Computed values

| crystal | system | functional | remark | result |
|---|---|---|---|---|
| amorphous In-Ga-Zn oxide (In:Ga:Zn = 1:1:2) | O atom (bonded to 1 In, 1 Ga and 1 Zn; to 1 In, 1 Ga and 2 Zn without the defect; 3.17 Å from the defect) at an O vacancy holding two H (charge +2; as one H on metal and a hydroxyl; the missing O was bonded to 2 In and 2 Zn; nearest metals Zn at 1.9 Å, In at 2.2 Å, In at 2.5 Å, Zn at 2.6 Å and Ga at 3.3 Å) | r2SCAN | such values missed their lab check; a learned potential made the glass | quadrupole coupling C_Q of ¹⁷O 5.84 MHz; field-gradient asymmetry η 0.25 |
| amorphous In-Ga-Zn-O (In:Ga:Zn = 5:1:6) | O atom (bonded to 3 In and 1 Zn; 2.91 Å from the defect) at an O vacancy holding two H (charge 0; as two H on metals; the missing O was bonded to 1 In and 2 Zn; nearest metals Zn at 1.9 Å, In at 2.1 Å, Zn at 2.1 Å, Zn at 2.8 Å and Zn at 3.0 Å) | r2SCAN | such values missed their lab check; a learned potential made the glass; includes a lasting rearrangement of the glass | quadrupole coupling C_Q of ¹⁷O 1.38 MHz; field-gradient asymmetry η 0.59 |
| amorphous In-Ga-Zn-O (In:Ga:Zn = 4:1:1) | O atom (bonded to 3 In; 3.45 Å from the defect) at an O vacancy holding one H (charge -1; as H on metal; the missing O was bonded to 4 In; nearest metals In at 1.6 Å, In at 2.0 Å, In at 2.3 Å, In at 2.7 Å and In at 3.8 Å) | LAK on r2SCAN geometries | such values missed their lab check; a learned potential made the glass; it may ionize in a larger cell; metals trap two of the electrons, and in HSE06 such forms are almost never as stable as charge +1 | quadrupole coupling C_Q of ¹⁷O 4.40 MHz |
| non-crystalline Ga-Zn oxide of metal composition Ga:Zn = 2:1 | O atom (bonded to 3 Ga; 2.46 Å from the defect) at an O vacancy (charge 0; the missing O was bonded to 2 Ga and 1 Zn; nearest metals Zn at 1.5 Å, Ga at 1.6 Å, Ga at 1.8 Å, Ga at 3.1 Å and Ga at 3.3 Å) | LAK on r2SCAN geometries | such values missed their lab check; a learned potential made the glass | quadrupole coupling C_Q of ¹⁷O -2.57 MHz |
| amorphous In-Ga-Zn-O (In:Ga:Zn = 10:1:1) | O atom (bonded to 3 In; 3.57 Å from the defect) at an O vacancy (charge 0; the missing O was bonded to 4 In; nearest metals In at 1.5 Å, In at 1.9 Å, In at 2.4 Å, In at 2.6 Å and In at 3.7 Å) | LAK on r2SCAN geometries | such values missed their lab check; a learned potential made the glass; includes a lasting rearrangement of the glass | quadrupole coupling C_Q of ¹⁷O 4.45 MHz |
| non-crystalline In-Ga oxide of metal composition In:Ga = 1:2 | O atom (bonded to 3 Ga at 1.84 to 1.90 Å), defect-free, quenched sample 5 | HSE06 on r2SCAN geometries | such values missed their lab check; a learned potential made the glass | quadrupole coupling C_Q of ¹⁷O 6.97 MHz |
| amorphous In-Ga-Zn-O (In:Ga:Zn = 2:1:2) | O atom (bonded to 1 In, 1 Ga and 1 Zn; 2.65 Å from the defect) at an O vacancy with one H 2.3 Å away (charge -1; as H on metal; the missing O was bonded to 2 In and 1 Zn; the metals nearest to the vacant site are In at 1.6 Å, In at 1.8 Å, Zn at 2.3 Å, Zn at 2.8 Å and Zn at 3.3 Å) | r2SCAN | such values missed their lab check; a learned potential made the glass; metals trap two of the electrons, and in HSE06 such forms are almost never as stable as charge +1 | quadrupole coupling C_Q of ¹⁷O 4.46 MHz; field-gradient asymmetry η 0.58 |
| amorphous In-Zn oxide (In:Zn = 2:1) | O atom (bonded to 3 In and 1 Zn at 1.99 to 2.23 Å), defect-free, quenched sample 8 | HSE06 on r2SCAN geometries | such values missed their lab check; a learned potential made the glass; the sign means little, as η is near 1 | quadrupole coupling C_Q of ¹⁷O -2.71 MHz |